Computed values

trigonal Ni7Cu2 (P-31m), (11-20) face, film 8.5 angstroms in thickness
functional: SevenNet-l3i5 (machine-learned potential)
surface energy: 2.1 J/m²

LaYMn4Si4 (P4/mmm), neutral Si-on-Mn antisite, 30-atom cell, from the pure elements
functional: r2SCAN meta-GGA
defect formation energy: 0.6 eV

Co3Si, (100) film, about 8 Å thick, with Rh for the outermost Co
functional: r2SCAN meta-GGA
net moment: 0.7 μB per atom

LaSc2Al3 (P4/mmm), (110) surface, 9.8 Å film
functional: r2SCAN meta-GGA
mean distance to the nearest neighbour: 2.966 Å
distance between the film's outermost nuclei: 7.998 Å
shortest distance between two atoms: 2.894 Å

Ti3MoGa2 (P4/mmm), (110) surface, 11.3 Å film
functional: HSEsol
theoretical band gap: 0.0 eV

rhombohedral CdHg2Zn2Te5 (R3m), (010) face, film 8.9 angstroms in thickness
functional: HSE06 hybrid DFT
theoretical band gap: 1.9 eV

rhombohedral Sr3LaNi8 (R3m)
functional: SevenNet-0 (machine-learned potential)
shear modulus (Hill average): 21.92 GPa
Young's modulus (Hill average): 60.73 GPa
elastic constant C11: 123.3 GPa
elastic constant C12: 72.35 GPa
elastic constant C13: 67.60 GPa
elastic constant C33: 131.7 GPa

hexagonal ZrPdSn (P63/mmc)
functional: HSE06 hybrid DFT
remark: doubtful: it includes the strain energy of another functional's geometry
energy of formation: -0.8 eV per atom

tetragonal Pd4CoNi3Ge4 (I-42m)
functional: r2SCAN meta-GGA
density: 9.768 g/cm³
mean distance to the nearest neighbour: 2.376 Å
lattice constant a: 5.092 Å
lattice constant c: 12.47 Å
mean distance from Ni to its 8 nearest neighbours: 2.453 Å
mean distance from Co to its 8 nearest neighbours: 2.428 Å

tetragonal Mg4GaSn (P4/mmm)
functional: HSE06 hybrid DFT
theoretical band gap: 0.0 eV

orthorhombic Ta2W6NbMo (Amm2)
functional: SOGGA
density of states within about 0.4 eV of the Fermi level: 0.466 states/eV per atom

TiPd7 (I4/mmm)
functional: r2SCAN meta-GGA
theoretical band gap: 0.0 eV